| compound | space group | case | method | remark | result |
|---|---|---|---|---|---|
| gaseous IrBr(CO) | - | name: bromo(carbonyl)iridium | ωB97M-V//ωB97X-D3(BJ) | - | Br 4p AO contribution to the ionized MO (vertical ionization) 69 %; Ir 5d AO contribution to the ionized MO (vertical ionization) 22 %; O 2p AO contribution to the ionized MO (vertical ionization) 4 %; root-mean-square radius of the orbital emptied on vertical ionisation 2.0 angstrom |
| gas-phase dissociative ionization e⁻ + TaCl(NMe2) → TaCl + NMe2⁺ + 2 e⁻ | - | - | r²SCAN-D4//ωB97X-D3(BJ) | not checked against measurements; a ground state's spin is unsure; the ion is taken intact, though it has a lower isomer | thermodynamic threshold (T = 0 K) 13.05 eV |
| amorphous In-Zn oxide (In:Zn = 2:1) | - | Zn atom (bonded to 5 O; to 4 O without the defect; 2.86 Å from the defect) at interstitial H (charge -1; as a hydroxyl; nearest metals Zn at 2.6 Å, In at 2.7 Å, In at 2.8 Å, Zn at 2.9 Å and In at 3.1 Å) | LAK on r²SCAN geometries | such values missed their lab check; a learned potential made the glass; it may ionize in a larger cell; metals trap two of the electrons, and in HSE06 such forms are almost never as stable as charge +1 | ⁶⁷Zn quadrupolar coupling constant C_Q 15.7 MHz |
| aqueous conversion of [Cu(C2O4)(OH)]²⁻ (linear, singlet, ligand bound by 1 carboxyl O) to [Cu(C2O4)(OH)]²⁻ (T-shaped, singlet, ligand bound by 2 carboxyl O) | - | ligand, in any protonation state: oxalate | r²SCAN-D4/SMD//B3LYP-D4 with no outer waters | not checked against measurements | standard Gibbs free energy change at 25 °C 2.6 kJ mol⁻¹ |
| cubic SrTiO$_3$ | Pm$\bar{3}$m, cubic | Nb substitutional on Ti (Nb$_{Ti}$) | DD-RSH-CAM | this charge state isn't settled | r$_{min}$(Nb–O), charge state q = +1 1.96 angstrom; Nb displacement from the ideal lattice site, charge state +1 0.00 angstrom; r$_{min}$(Nb–O), charge state q = 0 1.96 angstrom; Nb displacement from the ideal lattice site, charge state 0 0.00 angstrom |
| amorphous SiO$_2$ with a methylated surface, used as a model of SiOCH, having 2.8 Si-CH$_3$ and 1.4 OH per square nanometer | - | Si3H8 adsorbed, 1.45 nm² of surface per supercell | HSE06-D3(BJ)//r²SCAN+rVV10 | not checked against measurements; one patch of a glass that a learned potential made; the slab may have a lower form | molecular adsorption energy, E(surface + molecule) − E(surface) − E(molecule) -0.68 eV |
| Si$_2$N$_2$O | Cmc2$_1$, orthorhombic | F substitutional on O (F$_{O}$), charge -1, atom: Si with 1 F at 1.77 Å, 3 N at 1.79 to 1.94 Å and 1 Si at 2.46 Å, 1.2 Å from the defect | DFT (r2SCAN) | - | Si Bader charge q (ground state) 2.54 e; Δq$_{Bader}$(Si) relative to the pristine bulk -0.59 e |
| second activated complex formed when an aqueous H$_2$PO$_4$⁻ ion cleaves the germanium–oxygen bond of the GeO$_2$ model compound Ge(OH)$_3$-OGe(OH)$_3$ | - | 3 further explicit waters, etchant at 1 mol/L, associative path; at this point: H transfer | B3LYP-D4/C-PCM | - | d(Ge–O) for the bond to the leaving group 2.001 angstrom; magnitude of the imaginary vibrational frequency 640 1/cm |
| lone Ru adatom on Ru(0001) precovered with 0.25 ML of N | - | - | r²SCAN+rVV10 | this method missed its lab check on metal adatoms; functionals disagree on its spin; the slab's magnetism may be an artefact; the added element's arrangement is assumed | energy change on adsorbing an isolated atom on the surface (negative if bound) -4.662 eV |
| amorphous InGaZnO4 of low density (5.24 g/cm³) | - | Ga atom (bonded to 4 O; 3.85 Å from the defect) at an O vacancy (charge 0; the missing O was bonded to 2 Ga and 1 Zn; nearest metals Ga at 1.6 Å, Ga at 1.7 Å, Zn at 2.6 Å, Ga at 3.3 Å and Zn at 3.5 Å) | HSE06 on r²SCAN geometries | such values missed their lab check; a learned potential made the glass | ⁷¹Ga NMR quadrupolar coupling parameter C_Q 14.2 MHz |
| elementary step Rh(CH$_2$CHCH$_2$)(CO)$_2$* → Rh(CH$_2$CHCH$_2$)(CO)* + CO* on RhAl(110) with mixed Al/Rh termination | - | - | r²SCAN+rVV10//rev-vdW-DF2 | the same calculation in rev-vdW-DF2 missed its lab check | E$_a$ from the adsorbed reactant 0.27 eV; E$_{TS}$ − E(gas-phase reactant) -3.05 eV |
| Ga-substituted rutile TiO$_2$ (8-f.u. supercell, 2 Ga_Ti, 1 oxygen vacancy) | - | single-domain (101) thin film coherent with RuO$_2$, at 0 K and constant strain, energetically preferred among sampled configurations, P1 structure, axes of the rutile parent cell | r²SCAN+rVV10 with PBEsol's Born charges and ε∞ | this method missed its lab check; for one orientation of the dopants; undoped rutile TiO2 comes out much too soft | through-thickness large-signal dielectric constant κ for a ±1 MV/cm field swing 74.6; induced out-of-plane polarisation at a field of 1 MV/cm, in the stiffer sense 6.17 μC/cm2; dielectric energy storage density under 1 MV/cm perpendicular to the film for the stiffer field sign 3.03 J/cm³ |
| gaseous Sn(OtBu)3 | - | name: tris(tert-butoxo)tin | ωB97M-V without VV10//ωB97X-D3(BJ) | not checked against measurements | α$_{iso}$ (static, electronic) 30.5 Å^3 |
| the reaction CH2CH* → CH2* + CH* on W(110) | - | - | harmonic transition-state theory on RPBE//rev-vdW-DF2 | - | log10(k$_f$/s⁻¹) at 200 °C 4.6; log10(k$_f$/s⁻¹) at 300 °C 6.1; log10(k$_f$/s⁻¹) at 400 °C 7.2; log10(k$_{rev}$/s⁻¹) at 300 °C, per site at unit coverages -0.6 |
| formation of the NH$_2$⁻ fragment ion from gas-phase RuCl(NH$_2$)⁻ by neutral loss of RuCl | - | - | ωB97M-V//ωB97X-D3(BJ) | not checked against measurements | ΔE of dissociation at 0 K 4.19 eV |
| rutile-type NiF$_2$ | - | - | rev-vdW-DF2 | not checked against measurements; open d shells are described poorly without a U | ΔH$_f$(298 K) from Ni(s) and F$_2$(g, 1 bar), harmonic approximation -1.762 eV per atom |